First-principles data

We ran DFT (r2SCAN) on MgHf4Rh5 in P4/mmm and found that its NN Hf–Rh separation is 2.73 Å and its NN Mg–Rh separation is 2.82 Å.
When As2 Fe1 Pd1 Sr1 in I-4m2 is calculated with hybrid DFT (HSE06), the computed band gap Eg is 0.00 eV.
When Mn2PaF11 in C2/c is calculated with r2SCAN+U, the Bader volume averaged over Mn sites is 7.8 Å3, the Bader volume averaged over Pa sites is 14.6 Å3 and the Bader volume averaged over F sites is 13.8 Å3.
When PrPm3Sm2N6 in C2/m is calculated with DFT (r2SCAN), the heat of formation is -1.66 eV/atom.